{"compound": "AgInSe2", "space_group": "R-3m", "system": "Cd substituting for In, 1 in 7", "method": "AM05", "density of states within about 0.4 eV of the Fermi level [states/eV per atom]": 0.387}
{"compound": "Hf3Sn2Se5Te5", "space_group": "P1, #1", "method": "rev-vdW-DF2", "density of states within about 0.4 eV of the Fermi level [states/eV per atom]": 0.232}
{"compound": "LaPt3Sn", "space_group": "P2", "system": "Bi substituting for Sn, 1 in 6", "method": "HISS", "density of states within about 0.4 eV of the Fermi level [states/eV per atom]": 0.335}
{"compound": "AuCu3Sn4", "space_group": "P-3m1, #164", "system": "neutral Cu vacancy (VCu) (site 3 of 4), 48-atom cell", "method": "HSE06", "density of states within about 0.4 eV of the Fermi level [states/eV per atom]": 0.298}
{"compound": "Rh4CuZnGa2", "space_group": "P4/mmm", "system": "Pb substituting for Ga (site 2 of 2), 1 in 8", "method": "HSE06", "density of states within about 0.4 eV of the Fermi level [states/eV per atom]": 0.338}
{"compound": "Sc2Pt4ZnSi3", "space_group": "P-4m2, #115", "system": "neutral native Pt interstitial (Pt_{i}), 30-atom cell", "method": "vdW-DF3-opt2", "density of states within about 0.4 eV of the Fermi level [states/eV per atom]": 0.570}
{"compound": "A15 Mo3Ir", "system": "Cu replacing Ir (CuIr), 1 in 8", "method": "r2SCAN+SOC", "density of states within about 0.4 eV of the Fermi level [states/eV per atom]": 0.973}
{"compound": "V2MoFe", "space_group": "Pmma", "method": "PBEsol", "density of states within about 0.4 eV of the Fermi level [states/eV per atom]": 0.894, "spin polarisation near the Fermi level [%]": 13.24, "shear modulus (Hill average) [GPa]": 97.39, "Young's modulus (Hill average) [GPa]": 257.3, "highest zone-centre vibration of the computed cell [cm⁻¹]": 316.6, "largest spin moment on one atom [μB]": 0.554}
{"compound": "NbS", "space_group": "P-3m1, #164", "system": "Au replacing Nb (AuNb), 1 in 18", "method": "GFN1-xTB (tight binding)", "remark": "doubtful: it relaxed to a cell whose proportions differ from the given one's by over 8%", "density of states within about 0.4 eV of the Fermi level [states/eV per atom]": 1.456}
{"compound": "Heusler MnCo2Si", "space_group": "Fm-3m", "system": "Mg substituting for Si, 1 in 8", "method": "r2SCAN", "density of states within about 0.4 eV of the Fermi level [states/eV per atom]": 0.352, "spin polarisation near the Fermi level [%]": 74.56, "net spin moment of the cell [μB]": 38.01, "largest spin moment on one atom [μB]": 3.160}
{"compound": "Ti4CrGe3", "space_group": "I4/mcm, #140", "method": "HSE12s", "density of states within about 0.4 eV of the Fermi level [states/eV per atom]": 0.442}
{"compound": "NbRhSi", "space_group": "Pnma, #62", "system": "neutral Nb antisite on the Rh site (NbRh), 24-atom cell", "method": "r2SCAN", "density of states within about 0.4 eV of the Fermi level [states/eV per atom]": 0.475}